DFT results

| Formula | Space group | expt. | Theory | Result |
|---|---|---|---|---|
| NiSnF6 | R-3 | - | r2SCAN+U shifted to the HSE06 gap | refractive index at 589 nm (E ⊥ c) 1.51; index of refraction along c at a wavelength of 589 nm 1.52 |
| AgBSe2 | Cc | - | r2SCAN shifted to the HSE06 gap | refractive index at 589 nm normal to the bc plane 2.36; index of refraction along c at a wavelength of 589 nm 2.97; refractive index along the b axis at 589 nm 3.15 |
| Na2CuSbS3 | P2_1/c | - | r2SCAN shifted to the HSE06 gap | refractive index along the b axis at 589 nm 2.56; refractive index (589 nm, nearly ⊥ ab plane) 2.64; refractive index at 589 nm in a direction 4° from the a axis 3.79 |
| ZnPd(NH3)4(C2O4)2·4H2O | I222 | - | r2SCAN+rVV10 shifted to the HSE06 gap | refractive index na at 589 nm 1.56; refractive index along the b axis at 589 nm 1.52; index of refraction along c at a wavelength of 589 nm 1.69 |
| C11H15N3O6 | P-1 | - | r2SCAN+rVV10 shifted to the HSE06 gap | 589 nm refractive index along an indicatrix axis inclined at 41° to b 1.56; 589 nm refractive index for polarization 28° off the c-axis 1.84; refractive index at 589 nm in a direction 25° from the a axis 2.00 |
| tetratitanium heptoxide (Ti4O7) | C2/m | - | r2SCAN+U shifted to the HSE06 gap | refractive index at 589 nm in a direction 39° from the a axis 2.20; refractive index along the b axis at 589 nm 2.27; 589 nm refractive index for polarization 48° off the c-axis 2.32 |
| KYbP2O7 | P2_1/c | - | r2SCAN shifted to the HSE06 gap | refractive index at 589 nm in a direction 10° from the a axis 1.51; 589 nm refractive index for polarization 28° off the c-axis 1.52; refractive index along the b axis at 589 nm 1.52 |
| PH4At | P4/nmm | - | r2SCAN+rVV10 shifted to the HSE06 gap | refractive index at 589 nm (E ⊥ c) 2.25; index of refraction along c at a wavelength of 589 nm 2.30 |
| Mn2Ti2O5Br2 | I4/mmm | - | r2SCAN+U+rVV10 shifted to the HSE06 gap | refractive index at 589 nm (E ⊥ c) 2.25; index of refraction along c at a wavelength of 589 nm 2.17 |
| CsCuPuSe3 | Cmcm | - | r2SCAN+rVV10 shifted to the HSE06 gap | refractive index na at 589 nm 2.44; refractive index along the b axis at 589 nm 2.51; index of refraction along c at a wavelength of 589 nm 1.63 |
| Rb7O2BrCl2 | Imm2 | - | r2SCAN+rVV10 shifted to the HSE06 gap | refractive index na at 589 nm 1.73; refractive index along the b axis at 589 nm 1.70; index of refraction along c at a wavelength of 589 nm 1.70 |
| Bi2Te3 | Fmm2 | Bi2Te3 (phase not stated): refractive index 9.2 (single crystal, in the basal plane, over 8-14 um wavelength), refractive index 9.2 (mean over infrared transmission region) | r2SCAN shifted to the HSE06 gap+SOC | refractive index na at 589 nm 3.85; refractive index along the b axis at 589 nm 4.99; index of refraction along c at a wavelength of 589 nm 4.18 |
| LiHfO(PO4) | C2/c | - | r2SCAN shifted to the HSE06 gap | refractive index at 589 nm normal to the bc plane 1.67; refractive index along the b axis at 589 nm 1.71; index of refraction along c at a wavelength of 589 nm 1.79 |
| LiCrSnS4 | Imma | - | r2SCAN shifted to the HSE06 gap | refractive index na at 589 nm 3.00; refractive index along the b axis at 589 nm 2.91; index of refraction along c at a wavelength of 589 nm 2.99 |
| LiCuGeF6 | P-31c | - | r2SCAN shifted to the HSE06 gap | refractive index at 589 nm (E ⊥ c) 1.57; index of refraction along c at a wavelength of 589 nm 1.58 |
| C8H8OS2 | P-1 | - | r2SCAN+rVV10 shifted to the HSE06 gap | refractive index at 589 nm in a direction 4° from the a axis 1.63; 589 nm refractive index along an indicatrix axis inclined at 52° to b 2.03; 589 nm refractive index for polarization 37° off the c-axis 2.89 |
| NaZnGaBr4 | P2_1/m | - | r2SCAN+rVV10 shifted to the HSE06 gap | refractive index along the b axis at 589 nm 2.00; refractive index at 589 nm in a direction 8° from the a axis 2.07; refractive index (589 nm, nearly ⊥ ab plane) 2.12 |
| Sr2Ti6O11N2 | Cm | - | r2SCAN shifted to the HSE06 gap | refractive index na at 589 nm 2.25; refractive index along the b axis at 589 nm 2.30; refractive index n for 589 nm light polarised normal to (001) 2.46 |
| Na2ZrTeS2 | C2/m | - | r2SCAN shifted to the HSE06 gap | 589 nm refractive index for polarization 18° off the c-axis 2.85; refractive index along the b axis at 589 nm 3.12; refractive index at 589 nm in a direction 38° from the a axis 3.20 |
| Sr4Mn3O8Cl2 | I4/mmm | - | r2SCAN+U shifted to the HSE06 gap | refractive index at 589 nm (E ⊥ c) 2.36; index of refraction along c at a wavelength of 589 nm 2.58 |
| C20H26N4NiO8 | P-1 | - | r2SCAN+rVV10 shifted to the HSE06 gap | 589 nm refractive index for polarization 43° off the c-axis 1.54; 589 nm refractive index along an indicatrix axis inclined at 32° to b 1.81; refractive index at 589 nm in a direction 40° from the a axis 2.08 |
| C2H4ONF | P-1 | - | r2SCAN+rVV10 shifted to the HSE06 gap | 589 nm refractive index for polarization 32° off the c-axis 1.44; 589 nm refractive index along an indicatrix axis inclined at 40° to b 1.57; refractive index at 589 nm in a direction 7° from the a axis 1.70 |
| BaPd2S4 | P2_1/m | - | r2SCAN shifted to the HSE06 gap | refractive index (589 nm, nearly ⊥ ab plane) 3.43; refractive index along the b axis at 589 nm 3.55; refractive index at 589 nm in a direction 10° from the a axis 3.88 |
| phenakite-type lithium selenate | - | - | r2SCAN shifted to the HSE06 gap | refractive index at 589 nm (E ⊥ c) 1.61; index of refraction along c at a wavelength of 589 nm 1.62 |